Computed values

At the the study of doping limits (r2SCAN, against HSE06's band edges) level, Zn3Al2S6 (R3, rhombohedral) shows a depth of the n-type pinning level below the bottom of the conduction band of 1.037 eV and a p-type pinning energy relative to the VBM of 0.99 eV.
According to the study of doping limits (r2SCAN, against HSE06's band edges), Cu2CdSnTe2Se2 (Fmm2) has a depth of the n-type pinning level below the bottom of the conduction band of 0.04 eV and a p-type pinning energy relative to the VBM of -0.04 eV.
At the the study of doping limits (r2SCAN, against HSE06's band edges) level, half-Heusler hafnium nickel tin (F-43m, cubic) shows a depth of the n-type pinning level below the bottom of the conduction band of -1.01 eV and a p-type pinning energy relative to the VBM of -0.64 eV.
At the the study of doping limits (r2SCAN+rVV10, against HSE06's band edges) level, RbAg2CuTe2 (C2/m, monoclinic) shows a depth of the n-type pinning level below the bottom of the conduction band of 0.68 eV and a p-type pinning energy relative to the VBM of -0.41 eV.
According to the study of doping limits (r2SCAN+rVV10, against HSE06's band edges), CdAu2GeTeSe3 (Cm, monoclinic) has a depth of the n-type pinning level below the bottom of the conduction band of 0.65 eV.
According to the study of doping limits (r2SCAN, against HSE06's band edges), AgPS (Pnma, orthorhombic) has a depth of the n-type pinning level below the bottom of the conduction band of 0.061 eV and a p-type pinning energy relative to the VBM of -0.71 eV.
According to the study of doping limits (r2SCAN+rVV10, against HSE06's band edges), AgIn5Te8 (C2, monoclinic) has a depth of the n-type pinning level below the bottom of the conduction band of -0.022 eV and a p-type pinning energy relative to the VBM of 0.19 eV.
At the the study of doping limits (r2SCAN, against HSE06's band edges) level, Ag2HgGeTe2S2 (C2, monoclinic) shows a depth of the n-type pinning level below the bottom of the conduction band of 0.058 eV and a p-type pinning energy relative to the VBM of 0.11 eV.
At the the study of doping limits (r2SCAN, against HSE06's band edges) level, Tm3Au3Bi4 (I-43d, cubic) shows a depth of the n-type pinning level below the bottom of the conduction band of -0.08 eV and a p-type pinning energy relative to the VBM of -0.26 eV.
At the the study of doping limits (r2SCAN+rVV10, against HSE06's band edges) level, BaLaBi2S6 (P21/c, monoclinic) shows a depth of the n-type pinning level below the bottom of the conduction band of 0.18 eV and a p-type pinning energy relative to the VBM of -0.23 eV.
At the the study of doping limits (r2SCAN, against HSE06's band edges) level, Ga2AlAsTe3 (Cm) shows a depth of the n-type pinning level below the bottom of the conduction band of 0.13 eV.
At the the study of doping limits (r2SCAN, against HSE06's band edges) level, MgCN2 (R-3m) shows a depth of the n-type pinning level below the bottom of the conduction band of 0.84 eV and a p-type pinning energy relative to the VBM of 1.18 eV.
At the the study of doping limits (r2SCAN, against HSE06's band edges) level, chalcopyrite MgSnAs2 shows a depth of the n-type pinning level below the bottom of the conduction band of -0.32 eV, a p-type pinning energy relative to the VBM of 0.36 eV and a max(n-type doping limit below CBM, p-type doping limit above VBM) of 0.36 eV.
At the the study of doping limits (r2SCAN, against HSE06's band edges) level, Sr3Ga2As4 (C2/c) shows a depth of the n-type pinning level below the bottom of the conduction band of 0.12 eV and a p-type pinning energy relative to the VBM of -0.51 eV.
At the the study of doping limits (r2SCAN+rVV10, against HSE06's band edges) level, Rb2PtC2 (P-3m1, trigonal) shows a depth of the n-type pinning level below the bottom of the conduction band of -0.84 eV, a p-type pinning energy relative to the VBM of 0.50 eV and a max(n-type doping limit below CBM, p-type doping limit above VBM) of 0.50 eV.
According to the study of doping limits (r2SCAN, against HSE06's band edges), BiAl2Se4 (P4/nnc) has a depth of the n-type pinning level below the bottom of the conduction band of 0.42 eV.
At the the study of doping limits (r2SCAN+rVV10, against HSE06's band edges) level, stannite Cu2CdSiTe4 (I-42m) shows a depth of the n-type pinning level below the bottom of the conduction band of 0.77 eV, a p-type pinning energy relative to the VBM of -0.09 eV and a max(n-type doping limit below CBM, p-type doping limit above VBM) of 0.77 eV.
According to the study of doping limits (r2SCAN+rVV10, against HSE06's band edges), defect chalcopyrite HgGa2S4 (I-4) has a depth of the n-type pinning level below the bottom of the conduction band of 0.26 eV.
At the the study of doping limits (r2SCAN, against HSE06's band edges) level, tricalcium aluminate (I4/mmm, tetragonal) shows a depth of the n-type pinning level below the bottom of the conduction band of 0.68 eV, a p-type pinning energy relative to the VBM of 0.32 eV and a min(n-type doping limit below CBM, p-type doping limit above VBM) of 0.32 eV.
According to the study of doping limits (r2SCAN, against HSE06's band edges), Mg4ZnO5 (C2/m, monoclinic) has a depth of the n-type pinning level below the bottom of the conduction band of 1.34 eV, a p-type pinning energy relative to the VBM of 0.35 eV and a min(n-type doping limit below CBM, p-type doping limit above VBM) of 0.35 eV.
At the the study of doping limits (r2SCAN+rVV10, against HSE06's band edges) level, LiSrP (P63/mmc, hexagonal) shows a depth of the n-type pinning level below the bottom of the conduction band of 0.02 eV, a p-type pinning energy relative to the VBM of -0.47 eV and a min(n-type doping limit below CBM, p-type doping limit above VBM) of -0.47 eV.
At the the study of doping limits (r2SCAN+rVV10, against HSE06's band edges) level, Ge2Sb2Se5 (P-3m1, trigonal) shows a depth of the n-type pinning level below the bottom of the conduction band of 0.53 eV, a p-type pinning energy relative to the VBM of 0.03 eV and a min(n-type doping limit below CBM, p-type doping limit above VBM) of 0.03 eV.
At the the study of doping limits (r2SCAN, against HSE06's band edges) level, InO(OH) (Pmn21) shows a depth of the n-type pinning level below the bottom of the conduction band of -0.36 eV.
According to the study of doping limits (r2SCAN+rVV10, against HSE06's band edges), RbCu2TaSe4 (Ama2) has a depth of the n-type pinning level below the bottom of the conduction band of 0.77 eV, a p-type pinning energy relative to the VBM of -0.34 eV and a min(n-type doping limit below CBM, p-type doping limit above VBM) of -0.34 eV.
According to the study of doping limits (r2SCAN, against HSE06's band edges), Li2BaGeO4 (I-42m, tetragonal) has a depth of the n-type pinning level below the bottom of the conduction band of 1.61 eV.
At the the study of doping limits (r2SCAN, against HSE06's band edges) level, Ag2ZnSiO4 (Pc) shows a depth of the n-type pinning level below the bottom of the conduction band of 0.14 eV, a p-type pinning energy relative to the VBM of 0.86 eV and a min(n-type doping limit below CBM, p-type doping limit above VBM) of 0.14 eV.
According to the study of doping limits (r2SCAN+rVV10, against HSE06's band edges), KMgP (P4/nmm, tetragonal) has a depth of the n-type pinning level below the bottom of the conduction band of 0.00 eV, a p-type pinning energy relative to the VBM of -0.34 eV and a min(n-type doping limit below CBM, p-type doping limit above VBM) of -0.34 eV.
According to the study of doping limits (r2SCAN+rVV10, against HSE06's band edges), zincblende boron phosphide (F-43m, cubic) has a depth of the n-type pinning level below the bottom of the conduction band of -1.00 eV, a p-type pinning energy relative to the VBM of -0.96 eV and a min(n-type doping limit below CBM, p-type doping limit above VBM) of -1.00 eV.
According to the study of doping limits (r2SCAN, against HSE06's band edges), CsScS2 (P63/mmc, hexagonal) has a depth of the n-type pinning level below the bottom of the conduction band of 0.03 eV and a p-type pinning energy relative to the VBM of 0.09 eV.
According to the study of doping limits (r2SCAN, against HSE06's band edges), In3GaP4 (P-43m, cubic) has a depth of the n-type pinning level below the bottom of the conduction band of -0.61 eV and a p-type pinning energy relative to the VBM of -0.39 eV.
According to the study of doping limits (r2SCAN+rVV10, against HSE06's band edges), Ag2CdSiS4 (Pmn21) has a depth of the n-type pinning level below the bottom of the conduction band of 0.99 eV, a p-type pinning energy relative to the VBM of 0.17 eV and a min(n-type doping limit below CBM, p-type doping limit above VBM) of 0.17 eV.